First-principles data

Crystal, Space group, System, Theory, Remark, Result
chalcopyrite AgGaS2, "I-42d, No. 122", uniaxial strain ε = -0.75% along [001], N12, -, total energy per atom referenced to zero strain 0.175 meV atom⁻¹; σ_uniaxial (tensile > 0) -0.275 GPa
K2Li2TiSe4, C222, +1.5% shear strain between [100] and [001], vdW-DF, -, total energy per atom referenced to zero strain 0.239 meV atom⁻¹; shear stress 0.175 GPa
tetragonal Ge2LaPdSi, "I4mm, No. 107", -2% (100) biaxial strain, GGA-PBEsol, doubtful, total energy per atom referenced to zero strain 6.417 meV atom⁻¹
triclinic OsP4Si4, "P1, No. 1", uniaxial strain ε = -1.5% along [010], PET-OMat-S+D3(BJ) (machine-learned potential), -, total energy per atom referenced to zero strain 2.428 meV atom⁻¹; σ_uniaxial (tensile > 0) -3.150 GPa
hexagonal AgAl2AuO4, "P-6m2, No. 187", uniaxial strain ε = +1% along [0001], GGA-PBEsol, -, total energy per atom referenced to zero strain 1.470 meV atom⁻¹; σ_uniaxial (tensile > 0) 4.492 GPa
rhombohedral ordered Ge0.4Sn0.6, "R3m, No. 160", "(0001) plane strained biaxially by +4.5%, remaining dimensions unchanged", GGA-PBEsol, -, total energy per atom referenced to zero strain 40.73 meV atom⁻¹; ⟨σ_∥⟩ (tension positive) 4.361 GPa
rhombohedral AsBaISr, "R3m, No. 160", -0.8% (11-20) biaxial strain, DFT-LDA, -, total energy per atom referenced to zero strain 0.901 meV atom⁻¹; ⟨σ_∥⟩ (tension positive) -0.490 GPa
tetragonal Cu2GeMgSe4, "I-42m, No. 121", uniaxial strain ε = -3% along [001], PET-OMat-S (machine-learned potential), -, total energy per atom referenced to zero strain 2.258 meV atom⁻¹; σ_uniaxial (tensile > 0) -0.981 GPa